bare hexagonal La2O3(0001), O atom (bonded to C, and to La of the surface; accepting an H bond from O) of intact adsorbed acetylacetone (enol), coverage 0.83 per nm²
functional: r2SCAN ΔSCF on r2SCAN+rVV10 geometries
remark: its lab check passed, but had no case like this; the substrate's O line converged slowly; at best metastable, as a reacted form is lower
initial-state part of the O 1s shift (relative to the substrate's own line): 1.11 eV

bare θ-TaN(0001), ending in Ta, O atom (in C6MoO6; bonded to C; one of 2 alike) of reacted Mo(CO)6 (split into C5MoO5 (on Ta) and CO (on Ta)), coverage 1.12 per nm²
functional: r2SCAN ΔSCF on r2SCAN+rVV10 geometries
remark: not checked against measurements; the surface is metastable, as it has a lower form; other products may be lower
initial-state part of the O 1s shift (relative to O bonded to C in gaseous hexacarbonylmolybdenum, after adding the adsorbate-free surface's work function): 0.21 eV